| formula | symmetry | theory | remark | magnetic moment [μB/atom] |
|---|---|---|---|---|
| GaBAs<sub>2</sub> | Pna2<sub>1</sub>, orthorhombic | r²SCAN | - | 0.0 |
| NiHfH<sub>3</sub> | Cmcm, orthorhombic | r²SCAN | - | 0.0 |
| NaLa3GeSe3 | I4132 | r²SCAN | - | 0.0 |
| MoSn<sub>15</sub>Ti<sub>8</sub>O<sub>48</sub> | Cmm2, orthorhombic | HSE06 | the magnetic order is undecided | 0.0 |
| Ni3Ga2GeSi3 | Cmce | r²SCAN | - | 0.0 |
| TcV<sub>11</sub>Mg<sub>6</sub>O<sub>36</sub> | Cm, monoclinic | r²SCAN | the magnetic order is undecided | 0.0 |
| FeLaSi | P4/nmm, tetragonal | r²SCAN | - | 0.0 |
| TaHf<sub>4</sub>ScO<sub>12</sub> | P2<sub>1</sub>, monoclinic | HSE06 | - | 0.0 |
| Si<sub>2</sub>S<sub>3</sub> | R-3, rhombohedral | optB86b-vdW | - | 0.0 |
| Li<sub>2</sub>Cs<sub>3</sub>Te<sub>2</sub> | I4/mmm, tetragonal | r2SCAN+rVV10 | - | 0.1 |
| Al<sub>2</sub>Zn<sub>2</sub>LiCsTe<sub>6</sub> | C222<sub>1</sub>, orthorhombic | HSE06+D3 | - | 0.0 |
| W<sub>15</sub>LuO<sub>48</sub> | P1, triclinic | r2SCAN+U | the magnetic order is undecided | 0.0 |
| NaAgGeF6 | P21/c | HSE06 | - | 0.0 |
| Al<sub>17</sub>WZr<sub>36</sub>C<sub>18</sub> | P-6m2, hexagonal | r²SCAN | the magnetic order is undecided | 0.0 |
| chalcopyrite MgSiSb<sub>2</sub> | - | r2SCAN+rVV10 | - | 0.0 |
| Tb6ThSe8 | Fm-3m | r²SCAN | 4f moments left out | 0.0 |